- metathesis reaction HfH₂F₂ + AlH₃ → HfH₃F + AlH₂F in the gas phase: collision-limit rate theory on PBE0-D3(BJ)//ωB97X-D3(BJ) (remark: not checked against measurements; no saddle was found, and the real rate may be far lower; the pair may be trapped as a complex) common logarithm of an upper bound on the second-order rate coefficient in cm³ molecule⁻¹ s⁻¹ at 100 °C in the infinite-pressure limit -17.0, common logarithm of an upper bound on the second-order rate coefficient in cm³ molecule⁻¹ s⁻¹ at 200 °C in the infinite-pressure limit -15.3, common logarithm of an upper bound on the second-order rate coefficient in cm³ molecule⁻¹ s⁻¹ at 300 °C in the infinite-pressure limit -14.2, common logarithm of an upper bound on the second-order rate coefficient in cm³ molecule⁻¹ s⁻¹ at 400 °C in the infinite-pressure limit -13.4
- the gas-phase protolysis InF3 + HN(CH3)2 → In(N(CH3)2)F2 + HF: collision-limit rate theory on ωB97M-V//ωB97X-D3(BJ) (remark: this method missed its lab check on rates; no saddle was found, and the real rate may be far lower; the pair may be trapped as a complex) common logarithm of an upper bound on the second-order rate coefficient in cm³ molecule⁻¹ s⁻¹ at 100 °C in the infinite-pressure limit -14.1, common logarithm of an upper bound on the second-order rate coefficient in cm³ molecule⁻¹ s⁻¹ at 200 °C in the infinite-pressure limit -13.3, common logarithm of an upper bound on the second-order rate coefficient in cm³ molecule⁻¹ s⁻¹ at 300 °C in the infinite-pressure limit -12.7, common logarithm of an upper bound on the second-order rate coefficient in cm³ molecule⁻¹ s⁻¹ at 400 °C in the infinite-pressure limit -12.3
- metathesis reaction RhCl(CO)₂ + Ga(CH₃)₃ → Rh(CH₃)(CO)₂ + Ga(CH₃)₂Cl in the gas phase: collision-limit rate theory on PW6B95-D3(BJ)//ωB97X-D3(BJ) (remark: not checked against measurements; no saddle was found, and the real rate may be far lower; the pair may be trapped as a complex) common logarithm of an upper bound on the second-order rate coefficient in cm³ molecule⁻¹ s⁻¹ at 100 °C in the infinite-pressure limit -9.6, common logarithm of an upper bound on the second-order rate coefficient in cm³ molecule⁻¹ s⁻¹ at 200 °C in the infinite-pressure limit -9.5, common logarithm of an upper bound on the second-order rate coefficient in cm³ molecule⁻¹ s⁻¹ at 300 °C in the infinite-pressure limit -9.5, common logarithm of an upper bound on the second-order rate coefficient in cm³ molecule⁻¹ s⁻¹ at 400 °C in the infinite-pressure limit -9.5
- the gas-phase protolysis RhCl(CO)2 + PH3 → Rh(PH2)(CO)2 + HCl: collision-limit rate theory on PBE0-D3(BJ)//ωB97X-D3(BJ) (remark: the same calculation in ωB97M-V missed its lab check on rates; no saddle was found, and the real rate may be far lower; the pair may be trapped as a complex) common logarithm of an upper bound on the second-order rate coefficient in cm³ molecule⁻¹ s⁻¹ at 100 °C in the infinite-pressure limit -14.4, common logarithm of an upper bound on the second-order rate coefficient in cm³ molecule⁻¹ s⁻¹ at 200 °C in the infinite-pressure limit -13.4, common logarithm of an upper bound on the second-order rate coefficient in cm³ molecule⁻¹ s⁻¹ at 300 °C in the infinite-pressure limit -12.6, common logarithm of an upper bound on the second-order rate coefficient in cm³ molecule⁻¹ s⁻¹ at 400 °C in the infinite-pressure limit -12.1